DFT (PBEsol) predicts that ordered SrPbSi0.5Ge0.5 (Pmn2_1) has a volume per atom of 28 Å3/atom.

HISS gives a neutral N interstitial in Hf2TaNbC4 (I4/mmm) (32-atom cell) a density of states N(E) averaged over approximately EF ± 0.4 eV of 0.207 states/eV per atom.

GAM predicts that a (11-20) slab of ordered In0.5Ga0.5F3 (R-3) (12.9 Å film) has a valence band maximum below the vacuum level of 9.6 eV.

hybrid DFT (HSE06) gives a (010) slab of ordered In0.5Al0.5P0.5Sb0.5 (Cc) (12.7 Å film) a theoretical band-gap energy of 1.6 eV.